Simulation summary

SiO2 on Si0.75Ge0.25(001) strained to Si, Si dangling bond (backed by two Si and one Ge, a centre of the Pb family) near the interface, 0.9 Å into the Si0.75Ge0.25 from interface 1, total charge 0, reaction: Si-H + H2O → Si-OH + H2 by HISS (remark: one path at one site in one model; an end point may not be fully relaxed; the reactants have a lower arrangement; not checked against measurements) => energy of the initial state relative to the neutral passivated site alone and H2O in the gas 0.17 eV